First-principles data

Within DFT-r2SCAN, Sr2In2Bi (No. 65) is found to have a near-Fermi-level density of states (DOS, window half-width ≈ 0.2 eV) of 0.427 states/eV per atom.

SrPdNiAl5 (No. 44) was studied in DFT-r2SCAN, where its near-Fermi-level density of states (DOS, window half-width ≈ 0.2 eV) equals 0.308 states/eV per atom, its isotropic shear modulus μ (Hill approximation) equals 53.32 GPa, its Young's modulus (Voigt–Reuss–Hill average) equals 131.6 GPa, its VRH Poisson's ratio equals 0.234, its longitudinal acoustic velocity (polycrystalline average) equals 5.888 km s⁻¹ and its polycrystalline transverse sound velocity equals 3.468 km s⁻¹.